Task: estimate the DFT-r2SCAN result for a neutral Cr vacancy in CrMn2Al [P4/mmm] (32-atom cell, from the pure elements) (remark: doubtful).
Answer: formation energy 1.1 eV

Q: What does DFT-r2SCAN give for neutral V_S (site 1 of 4) in TiSnS4 [P-3m1, trigonal] (relative to the pure elements, supercell of 36 atoms) (remark: doubtful: it includes the strain energy of another functional's geometry)?
A: The formation energy is 1.7 eV.

Task: estimate the AM05 result for neutral H_i in Rb2Mg3GeP4 [C222, orthorhombic] (relative to the pure elements, supercell of 30 atoms) (remark: doubtful: it includes the strain energy of another functional's geometry).
Answer: formation energy 0.7 eV

Task: estimate the PET-OMat-S (machine-learned potential) result for neutral V_Mo (site 1 of 4) in TaMo3 [P4/mmm, tetragonal] (32-atom cell, Ta-rich growth conditions).
Answer: formation energy 2.9 eV

Q: What does SCAN give for neutral B_i in Ta5Al3 [Fmmm, orthorhombic] (32-atom cell, Al-rich growth conditions) (remark: doubtful: it includes the strain energy of another functional's geometry)?
A: The formation energy is 0.1 eV.

Q: What does DFT-r2SCAN give for neutral Cu_i in BaSrGa4O8 [Imm2, orthorhombic] (relative to the pure elements, supercell of 28 atoms)?
A: The formation energy is 3.0 eV.

Task: estimate the optB88-vdW result for neutral W_Se (next to 2 Mo and 1 V) in WMo2VSe8 [Pmm2, orthorhombic] (relative to the pure elements, supercell of 24 atoms).
Answer: formation energy 3.9 eV

Q: What does r2SCAN+rVV10 give for neutral V_Se (site 2 of 3) in Zn4SSe3 [Cm, monoclinic] (relative to the pure elements, supercell of 32 atoms)?
A: The formation energy is 3.8 eV.

Task: estimate the OFR2 result for neutral Sc_In (13-fold site) in SrSc2In3 [P4/mmm, tetragonal] (relative to the pure elements, supercell of 24 atoms) (remark: doubtful: it includes the strain energy of another functional's geometry).
Answer: formation energy 1.4 eV

Q: What does DFT-HSE06 give for a neutral Ga-on-Ag antisite (next to 10 Ag and 2 Ga) in Ag8Ga [I4/mmm] (27-atom cell, Ga-rich) (remark: doubtful: it includes the strain energy of another functional's geometry)?
A: The formation energy is -0.1 eV.

Task: estimate the DFT-PBEsol result for neutral Ir_Zr (14-fold site) in ZrIr [P2_1/m, monoclinic] (32-atom cell, Ir-rich growth conditions).
Answer: formation energy 0.7 eV

Q: What does rVV10 give for neutral V_Se (next to 1 Sn, 1 Ti and 1 Zr) in ZrTi2SnSe8 [C2/m, monoclinic] (relative to the pure elements, supercell of 36 atoms)?
A: The formation energy is 0.9 eV.

Q: What does DFT-r2SCAN give for neutral V_P in MnPdP [P4/nmm, tetragonal] (relative to the pure elements, supercell of 24 atoms)?
A: The formation energy is 2.2 eV.

Q: What does SevenNet-l3i5 (machine-learned potential) give for neutral Zn_i in Cd5Zn3Se8 [P3m1, trigonal] (relative to the pure elements, supercell of 48 atoms)?
A: The formation energy is 1.3 eV.

Task: estimate the DFT-r2SCAN result for neutral Tl_i in TlMnAlF6 [P312, trigonal] (relative to the pure elements, supercell of 27 atoms).
Answer: formation energy 2.1 eV

Q: What does r2SCAN+rVV10 give for a neutral Ga-on-In antisite (next to 1 Ga and 3 Se) in InGa2AlSe4 [P3m1] (48-atom cell, from the pure elements) (remark: doubtful: it includes the strain energy of another functional's geometry)?
A: The formation energy is -0.2 eV.

Task: estimate the SevenNet-l3i5 (machine-learned potential) result for neutral V_Pt in Pt2Pd9Ag [P4/mmm, tetragonal] (relative to the pure elements, supercell of 24 atoms).
Answer: formation energy 1.0 eV

Task: estimate the BEEF-vdW result for a neutral Zn-on-Pt antisite in HfPtNiZn [F-43m] (32-atom cell, from the pure elements) (remark: doubtful: it includes the strain energy of another functional's geometry).
Answer: formation energy 1.5 eV

Task: estimate the PET-OMat-S (machine-learned potential) result for neutral N_i in YNi11Si [C2/m, monoclinic] (relative to the pure elements, supercell of 26 atoms).
Answer: formation energy -0.2 eV

Task: estimate the DFT-r2SCAN result for neutral Au_i in Ba2NiAuAs2 [P-6m2, hexagonal] (relative to the pure elements, supercell of 24 atoms) (remark: doubtful: two programs disagree under PBEsol).
Answer: formation energy 0.0 eV

Task: estimate the TM result for neutral V_Pd (site 2 of 4) in YPd9In2 [P4/mmm, tetragonal] (relative to the pure elements, supercell of 24 atoms) (remark: doubtful: it includes the strain energy of another functional's geometry).
Answer: formation energy 1.6 eV

Task: estimate the SevenNet-0 (machine-learned potential) result for neutral In_Ga (site 1 of 2) in InGa3Al2N6 [P2, monoclinic] (relative to the pure elements, supercell of 24 atoms).
Answer: formation energy 1.7 eV

Q: What does DFT-HSE06 give for neutral V_Cl in CsSbCl6 [R-3, rhombohedral] (relative to the pure elements, supercell of 32 atoms) (remark: doubtful: it includes the strain energy of another functional's geometry)?
A: The formation energy is 1.3 eV.

Task: estimate the DFT (LDA) result for neutral V_Sb (site 1 of 2) in BiSb2GaTe6 [P1, triclinic] (relative to the pure elements, supercell of 30 atoms) (remark: doubtful: it includes the strain energy of another functional's geometry).
Answer: formation energy 1.4 eV

Task: estimate the PET-OMat-S (machine-learned potential) result for neutral V_Y in Mg3Y3PdAuCu [P3, trigonal] (relative to the pure elements, supercell of 27 atoms).
Answer: formation energy 2.3 eV

Q: What does DFT-r2SCAN give for neutral V_Ba (site 1 of 3) in LiBa5Nb4O15 [R-3m, rhombohedral] (relative to the pure elements, supercell of 25 atoms)?
A: The formation energy is 7.0 eV.

Q: What does HSE06+D3(BJ) give for neutral V_Hf (site 1 of 2) in Hf2SnS4Se2 [Cm, monoclinic] (relative to the pure elements, supercell of 27 atoms) (remark: doubtful: it includes the strain energy of another functional's geometry)?
A: The formation energy is 8.7 eV.

Q: What does DFT-r2SCAN give for neutral Al_In (site 4 of 4) in In4AlPSb4 [Cm, monoclinic] (relative to the pure elements, supercell of 30 atoms)?
A: The formation energy is -0.1 eV.

Q: What does DFT-PBEsol give for neutral V_Sn in rock salt SnAs (32-atom cell, Sn-rich growth conditions) (remark: doubtful)?
A: The formation energy is 1.5 eV.

Q: What does PET-OMat-S (machine-learned potential) give for a neutral Ga vacancy (site 5 of 7) in Ga7P3As4 [R3m] (42-atom cell, from the pure elements)?
A: The formation energy is 4.0 eV.

Q: What does r2SCAN+SOC give for neutral V_Sc (next to 3 S and 3 Se) in Sc4SeS3 [P6_3/mmc, hexagonal] (relative to the pure elements, supercell of 48 atoms) (remark: doubtful: it includes the strain energy of another functional's geometry)?
A: The formation energy is 1.3 eV.

Task: estimate the DFT-r2SCAN result for neutral H_i in MnB2TiO6 [R-3, rhombohedral] (relative to the pure elements, supercell of 40 atoms).
Answer: formation energy 1.4 eV